At the GFN1-xTB (tight binding) level, In5AlP5Sb (space group Pmm2) (+2% uniaxial strain along [100]) shows an E_strain of 2.106 meV atom⁻¹ and a stress along the uniaxial loading direction (positive for tension) of 1.272 GPa.
According to r2SCAN+rVV10, Ag8Ni (space group I4/mmm) (+3% biaxial strain in the (001) plane, other dimensions held) has an E_strain of 20.50 meV atom⁻¹ and an avg. in-plane stress (+ = tension) of 6.240 GPa.
According to PET-OMat-S (machine-learned potential), Ni3Cu2Zn3 (space group #71) ((001)-plane biaxial strain: -3%) has an E_strain of 22.54 meV atom⁻¹ and an avg. in-plane stress (+ = tension) of -10.63 GPa.
According to PET-OMat-S (machine-learned potential), Tl2VSCl5 (space group #107) ((001) biaxial strain, ε_∥ = +3%, ε_⊥ = 0) has an E_strain of 3.421 meV atom⁻¹ and an avg. in-plane stress (+ = tension) of 0.581 GPa.
At the rigid-ion Morse (force field) level, orthorhombic strontium stannate (space group #62) (+5.4% [001]/[010] shear strain) shows an E_strain of 10.86 meV atom⁻¹ and a stress in shear of 4.800 GPa.
According to PBEsol, Ag3AsS4 (space group Pmn21) (+1% biaxial strain in the (100) plane) has an E_strain of 1.127 meV atom⁻¹ and an avg. in-plane stress (+ = tension) of 0.869 GPa.
At the SevenNet-l3i5 (machine-learned potential) level, CuCNS (space group #186) (+3.38% [0001]/[11-20] shear strain) shows an E_strain of 0.434 meV atom⁻¹ and a stress in shear of 0.237 GPa.
At the SevenNet-0 (machine-learned potential) level, Ga4AlBAs6 (space group #156) ((11-20)-plane biaxial strain: +2%) shows an E_strain of 6.057 meV atom⁻¹ and an avg. in-plane stress (+ = tension) of 2.211 GPa.